Calculated properties

Crystal; System; Method; Remark; Result
C2H5 adsorbed on Mo(110) precovered with 1.1 PhMe per nm²; 1.75 nm² cell; r²SCAN+rVV10//rev-vdW-DF2; the same calculation in rev-vdW-DF2 missed its lab check on clean surfaces; E_form using CH4 gas and H2 gas as references 0.50 eV
Pt_2/m-HfO2(-111) with 2.3 terminal OH/nm² and 2.3 bridging OH/nm²; lowest-energy geometry found, no chemical reaction with the support; rev-vdW-DF2; "the same calculation in r2SCAN+rVV10 missed its lab check; rests on an intact structure that is metastable against reacting with the surface; the program warned about an electronic state"; mean adsorption energy per atom relative to free atoms (positive = exothermic) 3.37 eV
amorphous mixed oxide of indium, gallium and zinc in the atomic proportions 2:3:1; "O atom (bonded to 2 Ga and 1 Zn; 3.93 Å from the defect) at interstitial H (charge -1; as a hydroxyl; nearest metals Ga at 2.6 Å, Ga at 2.6 Å, Ga at 2.8 Å, Ga at 3.4 Å and Zn at 3.4 Å)"; LAK on r²SCAN geometries; "such values missed their lab check; a learned potential made the glass; it may ionize in a larger cell; metals trap two of the electrons, and in HSE06 such forms are almost never as stable as charge +1; the sign means little, as η is near 1"; nuclear quadrupole coupling constant C_Q of ¹⁷O -4.02 MHz
thermal (plasma-free) ALD of W on W(110), WOCl4 + H2O chemistry; doses: 10 Pa for 2 s then 100 Pa for 10 s, with 5 s purges; a mean-field microkinetic model on RPBE//rev-vdW-DF2 (worse than guessing on published processes); "this model missed its lab check; saturation is unsure, as dense layers rebuild the surface; no growth of W; that may be false, as this functional puts deposition too far uphill"; "net W loading per cycle at T = 100 °C 0.00 atoms/nm²; net W loading per cycle at T = 200 °C 0.00 atoms/nm²; net W loading per cycle at T = 300 °C 0.00 atoms/nm²"